DFT results

HfNb$_2$O$_8$Sr (P-3m1) (constrained to the SrHfV$_2$O$_8$ lattice) was studied in r2SCAN (remark: without LO-TO splitting), where its highest phonon wavenumber at q = 0 (without LO–TO splitting) equals 1043 1/cm.

Within PBEsol, IrPtSn4 (P4/mmm) is found to have an elastic stiffness c44 of 41.60 GPa, a polycrystalline Poisson's ratio ν (Hill average) of 0.351, a longitudinal sound speed in the polycrystalline material of 3.972 km/s, a transverse sound velocity v$_t$ of the polycrystalline aggregate of 1.902 km/s and a Debye temperature from elastic wave velocities of 228.2 K.